FeLa2C (Immm); r²SCAN+rVV10; net magnetic moment: 0.00 μB/atom
ScPd3O6 (Cmmm); r2SCAN meta-GGA; elastic constant (C44): 31.8 GPa; elastic constant (C55): 57.3 GPa; elastic constant (C66): 85.0 GPa
SnAu2Sr (Pnma); r2SCAN meta-GGA; permittivity at 633 nm (ε1): -6.0; permittivity at 633 nm (ε2): 22
SnPbMg2K4 (Amm2); r2SCAN meta-GGA; field gradient Vzz (Mg): -3.84 ×10²¹ V/m²; field gradient's asymmetry (Mg): 0.07; quadrupole coupling size (Mg): 18.5 MHz; highest NQR line (Mg): 5.54 MHz; field gradient Vzz (Pb): 8.50 ×10²¹ V/m²; field gradient's asymmetry (Pb): 0.21
Rh2La3 (R-3c); r2SCAN meta-GGA; elastic constant (C11): 70.2 GPa; elastic constant (C12): 41.4 GPa; elastic constant (C13): 37.8 GPa; elastic constant (C33): 74.7 GPa; elastic constant (C44): 18.4 GPa; elastic constant (C14): -0.3 GPa
Al4Pd13Y6 (Im-3m); r2SCAN meta-GGA; volume: 18.5 Å³/atom
InGd2Ge2 (P4/mbm); r2SCAN meta-GGA; interband ε2 (0.5 eV): 30; interband ε2 (0.75 eV): 25; interband ε2 (1 eV): 30; interband ε2 (1.25 eV): 32; interband ε2 (1.5 eV): 30; interband ε2 (2 eV): 19
Pd2Sc3Si4 (C2/m); r2SCAN meta-GGA; resistivity times mean free path along worst axis: 42.5 ×10⁻¹⁶ Ω m²
CoTa5 (C2/m); r2SCAN meta-GGA; log moment slope with log volume: 1.67; hydrostatic bulk modulus: 202 GPa
Ho2CuS2O14Te2 (P-1); HSE06 hybrid DFT (remark: 4f moments left out); sizes of the largest moments within atomic spheres (Cu): 0.76 μB
Fe4Y3B4C3 (I4/mmm); r2SCAN meta-GGA; plasma frequency: 2.03 eV; rms Fermi velocity: 2.73 ×10⁵ m/s; resistivity times mean free path: 37.3 ×10⁻¹⁶ Ω m²; lowest plasma frequency: 0.71 eV; highest plasma frequency: 2.44 eV; resistivity times mean free path along best axis: 26.4 ×10⁻¹⁶ Ω m²
RaBPO5 (P3221); r2SCAN meta-GGA; hole mass (in the ab plane): 5.6 m_e; hole mass (along c): 1.4 m_e